First-principles data

(tert-butylimido)tris(dimethylamido)tantalum adsorbed on a full inhibitor layer of (dimethylamino)trimethylsilane (bound by SiMe3(NMe2) + H* → SiC3H9* + C2H7N; 2.8 per nm²) on amorphous SiO2 with 4.1 OH/nm² (1.45 nm² supercell) was studied in optB88-vdW//r²SCAN+rVV10 (remark: not checked against measurements; one patch of a glass that a learned potential made; the slab has a lower form), where its adsorption energy of the intact molecule, negative when bound equals -0.94 eV.
Within ωB97M-V//r²SCAN+rVV10, the reaction C8H17S* + H2O → OctSH + OH* at a full inhibitor layer of 1-octanethiol (bound by OctSH + OH* → C8H17S* + H2O; 4.2 per nm²) on amorphous HfO2 with 6.7 OH/nm² (1.19 nm² supercell) (remark: r2SCAN+rVV10 missed its lab check on layers' densities and losses; one patch of a glass that a learned potential made) is found to have a barrier height measured from the adsorbed state of 1.00 eV, an ETS relative to the separated reactants of -0.16 eV, an adsorbed-product state energy with respect to the isolated reactants of -1.59 eV, a ΔE_rxn (separated reactants → separated products) of 0.38 eV and a by-product desorption energy of 1.97 eV.
The reaction MoF6 → MoF5* + F* at a full inhibitor layer of butanethiol (bound by BuSH → C4H9S* + ½ H2; 6.1 per nm²) on clean W(110) (1.48 nm² supercell) was studied in rev-vdW-DF2//r²SCAN+rVV10 (remark: not checked against measurements; other bonds change too; the inhibitors move aside, over an unknown barrier), where its adsorbed-product state energy with respect to the isolated reactants equals -1.14 eV.
The reaction [C4H9S]* + HfCl4 → Cl* + [C4H9S]HfCl3 at a full inhibitor layer of butanethiol (bound by BuSH → C4H9S* + ½ H2; 5.9 per nm²), less one molecule per cell, on clean Cu(100) (1.01 nm² supercell) was studied in r²SCAN+rVV10 (remark: not checked against measurements; the reference layer relaxed to a lower form), where its adsorbed-product state energy with respect to the isolated reactants equals -0.22 eV and its ΔE_rxn (separated reactants → separated products) equals 0.72 eV.
Within transition-state theory on rev-vdW-DF2//r²SCAN+rVV10, bis(ethylcyclopentadienyl)ruthenium adsorbed on bare NiSi(010) surface, indexed in Pnma with b as the shortest axis (1.13 nm² slab cell, gas phase at 10 Pa) (remark: not checked against measurements; crowded by its periodic images; the adsorbed molecule has a nearly broken bond; the slab has a lower form) is found to have a log10 of the fractional coverage of physisorbed or chemisorbed intact molecules in equilibrium with the gas at 250 °C, not counting reactions of 0.0.
Within r²SCAN+rVV10, the reaction O-H* + Mo(PhEt)2 → O-Mo(PhEt)(PhEt·H)* (Mo(PhEt)2 = bis(ethylbenzene)molybdenum) on OH-covered wurtzite CoO(0001) (5.7 bridging OH/nm²) as a model for the native oxide on Co (1.40 nm² supercell) (remark: not checked against measurements) is found to have an adsorbed-product state energy with respect to the isolated reactants of -0.12 eV.
The reaction C12H28NSi* → CH3* + C11H25NSi* at a full inhibitor layer of (dimethylamino)dimethyl(octyl)silane (bound by SiMe2(nOct)(NMe2) → SiC12H28N* + ½ H2; 1.1 per nm²) on clean (100) surface of TiN (1.78 nm² supercell) was studied in transition-state theory on optB88-vdW//r²SCAN+rVV10 (remark: r2SCAN+rVV10 missed its lab check on layers' densities and losses; a higher saddle may lie on the way; the products may lie far above their lowest places; the saddle may be that of another motion; with estimated vibrations), where its log10 of the reverse rate constant in s⁻¹ at 250 °C equals 12.5.
The reaction Mo(PhEt)(PhEt·H)* + H2 → MoH(PhEt)* + PhEt·H2 on amorphous Ta2O5 with 4.7 OH per nm², carrying the product of O-H* + Mo(PhEt)2 → O-Mo(PhEt)(PhEt·H)* (1.27 nm² cell) was studied in rev-vdW-DF2//r²SCAN+rVV10 (remark: not checked against measurements; a lower path may exist; a structure isn't fully relaxed; one patch of a glass that a learned potential made; the precursor's own reaction is doubtful; the reference surface isn't in its lowest form; the saddle may be that of another motion; the slab has a lower form; the surface rearranged as it relaxed), where its ETS relative to the separated reactants equals 0.73 eV.
The reaction [C6H5N]H* + Ru(acac)3 → [C6H5N]Ru(acac)2* + Hacac (Ru(acac)3 = tris(acetylacetonato)ruthenium) at a full inhibitor layer of aniline (bound by aniline → C6H6N* + ½ H2; 1.9 per nm²) on bare Ru(0001) (1.57 nm² cell) was studied in r²SCAN+rVV10 (remark: not checked against measurements; the top may be a constrained point on the way into the layer), where its ETS relative to the separated reactants equals -0.32 eV and its barrier height measured from the adsorbed state equals 0.74 eV.
Within transition-state theory on HSE06-D3(BJ)//r²SCAN+rVV10, the reaction O-H* + Ru(C6H6)(chd) → O-Ru(chd)(C6H6·H)* (Ru(C6H6)(chd) = (benzene)(1,3-cyclohexadiene)ruthenium) on β-Si3N4(0001) with 6.0 OH and 6.0 NH per nm² (1.50 nm² cell, gas at 10 Pa) (remark: r2SCAN+rVV10 missed its lab check on sticking probabilities; a lower path may exist; the product can fall back, so it assumes a further step that takes 1 s; the slab has a lower form; with estimated vibrations) is found to have a log10 of the net rate per site in s⁻¹ at 150 °C, for this reaction in the absence of competing ones of -21.3, a log10 of the net rate per site in s⁻¹ at 250 °C, for this reaction in the absence of competing ones of -20.2, a log10 of the net rate per site in s⁻¹ at 350 °C, for this reaction in the absence of competing ones of -19.3 and a log10 of the net rate per site in s⁻¹ at 450 °C, for this reaction in the absence of competing ones of -18.7.
Within r²SCAN+rVV10, the reaction MoO2(acac)* + H2 → (MoO2(acac)·H2)* (with its H-H bond parted) on amorphous WO3 with 4.1 OH per nm² (a model of tungsten's native oxide), carrying the product of MoO2(acac)2 → MoO2(acac)* + acac* (1.46 nm² supercell) (remark: one patch of a glass that a learned potential made; the precursor's own reaction is doubtful) is found to have a H-O distance at the transition state (a bond that the reaction forms, shorter of two) of 1.27 Å, a H-O distance at the transition state (a bond that the reaction forms, longer of two) of 1.31 Å, a transition-state distance of the cleaved H-H bond of 1.03 Å and a lower bound on the saddle-point imaginary frequency of 1586 cm⁻¹.
Within optB88-vdW//r²SCAN+rVV10, the reaction Ru(EtCp)2 → Ru(EtCp)* + EtCp* (Ru(EtCp)2 = bis(ethylcyclopentadienyl)ruthenium) at a full inhibitor layer of butanethiol (bound by BuSH → C4H9S* + ½ H2; 7.0 per nm²), less one molecule per cell, on clean Rh(111) (0.99 nm² supercell) (remark: not checked against measurements; a surface atom is drawn up, over an unknown barrier; from a constrained structure, not a true saddle; its electronic state is in doubt; r2SCAN+rVV10's magnetism here may be an artefact; the reference layer relaxed to a lower form) is found to have an ETS relative to the separated reactants of 4.51 eV, a barrier height measured from the adsorbed state of 5.43 eV and a change in transition-state energy due to the inhibitor (inhibited − uninhibited, most favorable site on each) of 6.64 eV.